r2SCAN meta-GGA run on Pt₄Zr₃Th (Pmma, #51) finished: density = 13.02 g/cm^3, decomposition energy ΔE_d (compound minus competing phases) = 28 meV atom⁻¹, atomisation energy per atom = 6.92 eV/atom, electronic density of states at the Fermi level N(E_F) = 0.51 per eV per atom
r2SCAN+rVV10 run on Sn₂Pb₂Ba₃Ge₂ (P1̄, #2) finished: density = 6.67 g/cm^3, decomposition energy ΔE_d (compound minus competing phases) = 38 meV atom⁻¹, atomisation energy per atom = 3.74 eV/atom, electronic density of states at the Fermi level N(E_F) = 0.02 per eV per atom